K3CaHP2O8 [C2/m], (11-1) surface plane / r²SCAN / E_surf 0.54 J/m2
TiPt5Al [P4/mmm], (113) surface plane / r²SCAN / E_surf 2.04 J/m2
Mg7Zn3Ni5O15 [P1] / HSE / formation enthalpy -2.09 eV/atom
VBO4 [I-4], (100) surface plane / r²SCAN / r²SCAN adsorption energy of H2O -0.53 eV / r²SCAN adsorption energy of NH3 -1.19 eV / H2O adsorption energy minus NH3 adsorption energy with the r2SCAN meta-GGA functional 0.66 eV